Calculated properties

| Formula | Symmetry | System | Functional | Energy relative to the unstrained cell [meV/atom] | Uniaxial stress, positive in tension [GPa] |
|---|---|---|---|---|---|
| TaWCN | Cm | +3% uniaxial strain along [010] | SevenNet-0 (machine-learned potential) | 10.18 | 9.803 |